First-principles data

formula & system & method & remark & binding energy of occupied level 9 (counted from the highest, with levels of like energy grouped) [eV] & binding energy of occupied level 10 (counted from the highest, with levels of like energy grouped) [eV] \\
\hline
gaseous PH2Et & name: ethylphosphine & G0W0@ωB97X-D3(BJ)//ωB97X-D3(BJ) & not checked against measurements & 21.4 & 24.7 \\